Calculated properties

We ran HSE06 on r2SCAN+rVV10 geometries on Tb-doped, O-deficient tetragonal ZrO2 (P42/nmc) with Tb on 18.8% of cation sites and compensating vacancies on 4.69% of O sites (stress-free, one quasi-random Zr26Tb6O61 cell) (remark: the same calculation in r2SCAN+rVV10 missed its lab check; the polar phase is strongly distorted; a more distorted form of the stress-free polar phase is lower; nearer to cubic than to tetragonal) and found that its total energy difference with respect to the polar Pca2_1 polymorph is -65.2 meV per formula unit.

We ran transition-state theory on r2SCAN+rVV10 on isolated Ru(ads) at step B (triangular microfacet) of Ag(111) (remark: this method missed its lab check on barriers; the adatom is metastable, as it's lower once it enters or rearranges the surface; only a scale, as the barrier is under 3 kT) and found that its single-path rate of terrace migration by hopping at 25 °C is 7e+11 s⁻¹, its single-path rate of terrace migration by hopping at 100 °C is 8.4e+11 s⁻¹, its single-path rate of terrace migration by hopping at 250 °C is 1e+12 s⁻¹ and its single-path rate of terrace migration by hopping at 400 °C is 1.1e+12 s⁻¹.

We ran DD-r2SCAN on a Rh-on-Hf substitution (RhHf) in HfZrO4 (space group Pc) (net spin 1 μB at charge -4 and 0 μB at charge -5, in a metastable form at charge -5) (remark: it has rearranged away from the named sites; one charge is never the lowest (negative U); the host also self-traps holes; such values missed their lab check) and found that its vertical transition energy for radiative hole capture, initial charge state -5 is 4.44 eV.

When gaseous HfCl2(NH3) (name: amminedichlorohafnium) is calculated with r2SCAN-D4//ωB97X-D3(BJ) (remark: not checked against measurements; another form is lower in this method), the VDE (fragmented anion, loosely held together) is 1.52 eV.

We ran PBE0-D3(BJ)/SMD//B3LYP-D4 on the reaction of the HF2⁻ anion with SiF3–OSi(OH)3 (model compound for SiO2) that cleaves the Si–O linkage in water (2 further explicit waters, etchant at 1 mol/L, associative path) (remark: this method missed its lab check) and found that its ΔG(separated reactants → product complex) at 25 °C is -39.2 kJ mol⁻¹.

We ran RPBE on rescaled rev-vdW-DF2 geometries on an interstitial H atom beneath the NiAl(100) surface with Al termination (the most weakly bound atom of an adsorbed layer of 10.6 H atoms/nm² (7 per cell), with the others left on the surface, most stable site 2.15 to 4.3 Å deep) (remark: the same calculation in rev-vdW-DF2 missed its lab check on pure metals) and found that its energy relative to adsorbed H is 0.87 eV.

When a C atom (in C8H13Pt; bonded to 3 C and Pt) of reacted Pt(MeCp)Me3 (split into C8H13Pt (on Ge) and CH3 (on Ge)) on clean (100) surface of germanium with p(2×2) ordering of buckled dimers (coverage 0.78 per nm²) is calculated with PBEsol ΔSCF on r2SCAN+rVV10 geometries (remark: its lab check passed, but had no case like this; other products may be lower), the C 1s core ionization energy (relative to the vacuum level of the surface with no adsorbate, calibrated using one experimental peak) is 289.88 eV.

We ran transition-state theory on rev-vdW-DF2//r2SCAN+rVV10 on the reaction O-H* + B(OiPr)3 → O-B(OiPr)2* + iPrOH (first ligand exchange) on (101) surface of α-cristobalite SiO2 with 4.9 Q³ silanols per nm² (1.63 nm² cell) (remark: r2SCAN+rVV10 missed its lab check on barriers) and found that its log_10 k(100 °C) for barrier crossing by the adsorbed reactant (k in s⁻¹) is 2.3, its log_10 k(200 °C) for barrier crossing by the adsorbed reactant (k in s⁻¹) is 4.3, its log_10 k(300 °C) for barrier crossing by the adsorbed reactant (k in s⁻¹) is 5.6 and its log_10 k(400 °C) for barrier crossing by the adsorbed reactant (k in s⁻¹) is 6.5.

When a Ti–Sc defect pair (TiAl–ScAl) in wurtzite AlN (space group P63mc) (charge 0, spin 1/2, about Cs symmetry, nucleus: Ti with 4 N at 1.96 to 2.04 Å, part of the defect and with the most spin) is calculated with DD-PBE0 on HSE06 geometries, the net spin within the atom's Voronoi cell is 0.831 electrons.

We ran r2SCAN ΔSCF on r2SCAN+rVV10 geometries on an N atom (in C2H6N; bonded to 2 C, and to Si of the surface) of the adsorbed product of the step Ti(NMe2)4 → Ti(NMe2)3* + NMe2* on bare Si(100), with buckled dimers (p(2×2)) (coverage 0.85 per nm²) (remark: its lab check passed, but had no case like this; the product may have lower forms) and found that its N 1s core ionization energy (relative to the vacuum level of the surface with no adsorbate, calibrated using one experimental peak) is 403.34 eV.

When the band of the umbrella of CH3 bonded to N (mixed with the antisymmetric deformation of CH3 bonded to N; antisymmetric deformation of CH3 bonded to Si; 2 modes per cell) at the reacting site after the step SiMe3(NMe2) → SiMe3* + NMe2* on bare monoclinic ZrO2(-111) (1.3 nm² cell) is calculated with PBEsol (remark: such values missed their lab check in r2SCAN+rVV10; the product may have lower forms), the intensity-weighted centroid of the harmonic frequencies is 1363 cm-1.

When the reaction of H3O⁺(aq) with the low-k SiOCH model cluster Si(OH)3-CH3 that hydrolyzes the Si–C bond (1 further explicit water, etchant at 1 mol/L, dissociative path) is calculated with ωB97M-V/SMD//B3LYP-D4 (remark: this method missed its lab check; with so few waters the separated reactants lie too high, so the etchant seems too reactive), the electronic complexation energy (reactant complex minus separated reactants) is -35.7 kJ mol⁻¹, the electronic energy of the first transition state relative to the separated reactants (Si-C breaks and H transfer) is 114.8 kJ/mol, the electronic energy of the first intermediate relative to the separated reactants (with the bond broken and nothing in its place) is 84.7 kJ/mol, the electronic energy change from the isolated reactants to transition state 2 (hydrogen transfer) is 92.8 kJ mol⁻¹, the electronic energy of the second intermediate relative to the separated reactants (with the bond broken and nothing in its place) is 93.3 kJ/mol and the electronic energy ΔE of the product complex referenced to the free reactants is -90.9 kJ mol⁻¹.